Crystal  System  Functional  Remark  Result
C-for-N substitution near the interface of pseudomorphic Al0.25Ga0.75N on GaN(0001)  4.2 Å into the GaN from interface 1, the Ga face, (0001), of GaN against Al0.25Ga0.75N  r2SCAN  one site in one model; the same calculation in HSE06 missed its lab check  transition level above valence band of GaN (0/-1) 0.41 eV
near-interface N vacancy in Si3N4/GaN(1-100)  3.4 Å into the GaN from interface 2, at a site bonded to 4 Ga  r2SCAN  one site in one model; the same calculation in HSE06 missed its lab check  transition level above valence band of GaN (+1/0) 2.19 eV
C at the Ga site near the GaN(0001) interface with Al2O3 on top  5.9 Å into the GaN from interface 1, the Ga face, (0001), of GaN against Al2O3  r2SCAN  one site in one model; one charge is only metastable; the same calculation in HSE06 missed its lab check  transition level above valence band of GaN (+2/+1) -0.24 eV; transition level above valence band of GaN (+1/0) 2.56 eV; transition level above valence band of GaN (0/-1) 2.99 eV
H interstitial defect near the SiO2–GaN(1-100) interface  3.3 Å into the amorphous SiO2 from interface 1, bonded to 1 O at charge +1, bonded to 1 Si at charge -1  HISS  one site in one model; one charge is only metastable; its depth differs with its charge; the same calculation in HSE06 missed its lab check  transition level above valence band of GaN (+1/0) 5.11 eV
Ga vacancy near the GaN(0001)/HfO2 interface  6.1 Å into the GaN from interface 1, the Ga face, (0001), of GaN against HfO2, at a site bonded to 4 N  r2SCAN  one site in one model; one charge is only metastable; the defect moves or rebonds away from this site; the same calculation in HSE06 missed its lab check  transition level above valence band of GaN (+4/+3) -0.19 eV
near-interface O vacancy in Al2SiO5/GaN(0001)  1.1 Å into the amorphous Al2SiO5 from interface 2, the N face, (000-1), of GaN against Al2SiO5  r2SCAN  one site in one model; a metastable level in HSE06; the same calculation in HSE06 missed its lab check  transition level above valence band of GaN (+1/0) 1.28 eV